Calculated properties

rhombohedral Hf2CdC (space group R-3m)
functional: r²SCAN
average volume per atom: 17 Å3/atom

rhombohedral ordered TaAs0.5P0.5 (space group R3m)
functional: r²SCAN
ΔE_f: -0.5 eV atom⁻¹

Sn2Si3Ge5 (space group R3m), +2.25% shear strain between [0001] and [1-100]
functional: PET-OMAD-S (machine-learned potential)
strain energy per atom: 0.999 meV/atom
stress in shear: 0.574 GPa

Mn2CoGa (space group F-43m), +2.4% biaxial strain in the (111) plane
functional: HSE06
remark: doubtful
lowest ω_opt(Γ) (< 0 if imaginary): 125.1 cm-1

B1 BaO, +1.2% (001) biaxial strain
functional: r2SCAN+D4
calculated min. direct gap: 2.271 eV
measured: unstrained BaO (NaCl type, Fm-3m): smallest direct gap 3.98 eV (single crystal, 2 K, direct gap at X point)

monoclinic Rb2HfCl2I4 (space group C2/m)
functional: PBEsol
relative permittivity ε_r (electronic contribution, averaged over directions): 4.016
static refractive index n(0) averaged over directions: 2.004

tetragonal CaMgAg4Se8 (space group I-4)
functional: PBEsol
remark: doubtful: the cell and its end members may not have kept one structure
mixing enthalpy with respect to I41/a CaAg2Se4 and I41/a MgAg2Se4: 1.433 meV/atom

monoclinic KCdClBr2 (space group P21/m)
functional: PBEsol
θ_D from elastic constants: 141.3 K